crystal, symmetry, system, method, calculated band gap [eV]
rhombohedral CdGa4Sb4S, No. 160, "(11-20) surface, 4.3 Å thick film", HSE06, 1.8
orthorhombic Zn2InAsN4, No. 31, -, r2SCANh, 2.1
hexagonal LiAuC2, No. 187, "(11-20) surface, 5.6 Å thick film", HSE06, 2.5
PtAuAg2, P-6m2, "(11-20) surface, 8.4 Å film", PBEsol, 0.0
Ta4WC5, C2/m, "(100) surface, 4.5 Å film", HSE06, 0.0
Ir3Zn, P-6m2, "(11-20) surface, 5.4 Å film", HSE06, 0.0
Sr4Zn8SnGeSi6, I-42m, -, PBEsol, 0.0
Co2PtNi2, -, "film with its surfaces parallel to the (110) planes, ~7 Å thick, indexed on the ordered crystal's axes, outermost Pt replaced by Pd", HSE06, 0.0
monoclinic ordered In0.25Ga0.75P0.5As0.5, No. 8, -, HSE06@PBE, 1.5
hexagonal ThPtAl, No. 189, -, PBEsol, 0.0
monoclinic InAl2P2As, No. 8, "(010) surface, 6.0 Å thick film", HSE06, 1.2
orthorhombic yttrium nickelate, -, "(100) surface, 5.5 Å thick film", HSE06, 1.7
tetragonal TaCo4Al3, No. 139, "(100) surface, 10.2 Å thick film", HSE06, 0.0
tetragonal HfPd4Zn5, No. 123, "(110) surface, 8.7 Å thick film", LDA, 0.0
hexagonal Y2Fe3Si, No. 194, "(10-10) surface, 4.4 Å thick film", HSE06, 0.0
hexagonal Mn5Co, No. 189, "(10-10) surface, 3.7 Å thick film", PBEsol+DMFT, 0.0
MnSb2, Pa-3, "(001) surface, 6.5 Å film", HSE06, 0.0
rhombohedral BaPdAgZn, No. 160, -, HSE06, 0.0
Mg2Hg2Se3S, Pm, -, HSE06, 1.5
Sr2LaFe3O9, P-3m1, -, r2SCAN, 0.0
orthorhombic BaAlGaSe4, No. 40, -, LDA, 2.3
monoclinic CsAuTe2Se, No. 15, "(100) surface, 9.7 Å thick film", HSE06, 1.0
monoclinic CsTaSBr4, No. 5, "(100) surface, 16.9 Å thick film", vdW-DF-cx, 1.9
hexagonal YTlSeTe, No. 187, "(11-20) surface, 4.2 Å thick film", HSEsol, 2.9